Simulation summary

scalar-relativistic r²SCAN gives an isolated Fe⁰–Rb⁰ atom pair (lowest-lying state found, unrestricted orbitals) a net number of unpaired spins (0.25 Å apart) of 1, a net number of unpaired spins (0.3 Å apart) of 1, a net number of unpaired spins (0.35 Å apart) of 1, a net number of unpaired spins (0.4 Å apart) of 5, a net number of unpaired spins (0.45 Å apart) of 5 and a net number of unpaired spins (0.5 Å apart) of 1.